Computed values

- corundum (Al$_2$O$_3$), Ru at an interstitial site, charge +3, spin 1/2, about C1 symmetry, nucleus: Ru with 6 O at 1.93 to 2.07 Å and 1 Al at 2.26 Å, part of the defect and with the most spin: r²SCAN on HSE06 geometries (remark: transition-metal guests' couplings missed their lab check; the orbital term is left out, and may be large) ¹⁰¹Ru Fermi-contact hyperfine parameter 89.5 MHz, ¹⁰¹Ru anisotropic hyperfine constant b (A∥ = a + 2b) 29.1 MHz
- rutile TiO$_2$ (P4$_2$/mnm), Ru at the Ti position, charge 0, spin 1, about D2h symmetry, nucleus: Ru with 6 O at 1.94 to 2.00 Å, part of the defect and with the most spin: r²SCAN on HSE06 geometries (remark: transition-metal guests' couplings missed their lab check; the orbital term is left out, and may be large) ¹⁰¹Ru Fermi-contact hyperfine parameter 76.6 MHz, ¹⁰¹Ru anisotropic hyperfine constant b (A∥ = a + 2b) -15.8 MHz
- tetragonal GeO$_2$, Ru at the Ge position, charge +1, spin 3/2, about D2h symmetry, nucleus: Ru with 6 O at 1.91 to 1.94 Å, part of the defect and with the most spin: HSE06 (remark: transition-metal guests' couplings missed their lab check; the orbital term is left out, and may be large) ¹⁰¹Ru Fermi-contact hyperfine parameter 64.5 MHz, ¹⁰¹Ru anisotropic hyperfine constant b (A∥ = a + 2b) -1.89 MHz